Calculated properties

* hafnium tantalum niobium carbide (Hf2TaNbC4) (space group Cmmm): HSE12s+SOC average DOS within approximately ±0.2 eV of the Fermi level 0.253 states/eV per atom
* niobium tungsten selenide (NbWSe4) (space group P2/m), at the lattice parameters of NbWS4: BEEF-vdW average DOS within approximately ±0.2 eV of the Fermi level 0.514 states/eV per atom
* SrCaRhGa intermetallic (space group R3m): optB86b-vdW average DOS within approximately ±0.2 eV of the Fermi level 0.722 states/eV per atom, ⟨vF⟩ 4.351 10⁵ m/s
* Ti3C (space group Cmcm): GGA-PBEsol average DOS within approximately ±0.2 eV of the Fermi level 0.907 states/eV per atom
* AgCuSn (space group I4mm): HSE06 hybrid DFT average DOS within approximately ±0.2 eV of the Fermi level 0.244 states/eV per atom
* Hf2VPt intermetallic (space group P4/mmm): HSE06 hybrid DFT average DOS within approximately ±0.2 eV of the Fermi level 0.806 states/eV per atom, ⟨vF⟩ 4.657 10⁵ m/s
* V5Mo (space group C2/m): HSE06 hybrid DFT (remark: doubtful: it relaxed to a cell whose proportions differ from the given one's by over 8%) average DOS within approximately ±0.2 eV of the Fermi level 0.828 states/eV per atom
* VIr3 (space group Pm-3m), at 9 GPa: r2SCAN meta-GGA average DOS within approximately ±0.2 eV of the Fermi level 0.467 states/eV per atom, ⟨vF⟩ 5.345 10⁵ m/s
* Ni5CuAl4 intermetallic (space group P4/mmm): DFT-LDA average DOS within approximately ±0.2 eV of the Fermi level 0.453 states/eV per atom
* scandium oxide (Sc2O) (space group P63mc), at the lattice parameters of Sc2N: r2SCAN meta-GGA average DOS within approximately ±0.2 eV of the Fermi level 0.879 states/eV per atom, polarization-averaged intraband plasma energy 2.645 eV, in-plane Drude plasma frequency 2.700 eV, bare c-axis plasma frequency ωp,c 2.530 eV, mean ρ0 × λ over crystal directions 14.98 10⁻¹⁶ Ω m², ρ0λ within the basal plane 14.58 10⁻¹⁶ Ω m²
* In4NAs3 (space group Amm2): DFT-LDA average DOS within approximately ±0.2 eV of the Fermi level 0.172 states/eV per atom
* TiMo3 (space group Immm): r2SCAN meta-GGA average DOS within approximately ±0.2 eV of the Fermi level 0.620 states/eV per atom, ⟨vF⟩ 5.155 10⁵ m/s, polarization-averaged intraband plasma energy 6.197 eV, mean ρ0 × λ over crystal directions 8.590 10⁻¹⁶ Ω m²
* tungsten vanadium silicide (W2VSi6) (space group Fmmm): LDA (VWN) average DOS within approximately ±0.2 eV of the Fermi level 0.318 states/eV per atom
* NbRuMo2 (space group P4/mmm): AM05 average DOS within approximately ±0.2 eV of the Fermi level 1.017 states/eV per atom, ⟨vF⟩ 3.852 10⁵ m/s
* beta-SrSi2 (space group I41/amd): HSE06 hybrid DFT average DOS within approximately ±0.2 eV of the Fermi level 0.258 states/eV per atom
* Pd2Au (space group I4/mmm): HSE06 hybrid DFT average DOS within approximately ±0.2 eV of the Fermi level 0.633 states/eV per atom, ⟨vF⟩ 5.391 10⁵ m/s